Calculated properties

[r²SCAN+rVV10] rhombohedral gadolinium thorium antimonide (GdThSb2) in R-3m, rhombohedral: net magnetization = 0.00 μB per atom
[r2SCAN] tetragonal mercury beryllium telluride (HgBeTe2) in I-42d, tetragonal, (102) slab: valence band maximum below the vacuum level = 5.36 eV
[r2SCAN] MgTi3Co4 in R-3m: B0 = 145 GPa
[the study of doping limits (r²SCAN+rVV10, against HSE06's band edges)] tetragonal ordered Cu2Cd0.5Zn0.5SnS4 in P-42m, tetragonal: n-type doping limit (E_CBM − EF) = 0.45 eV, p-type Fermi-level pinning energy above the valence-band maximum = 0.20 eV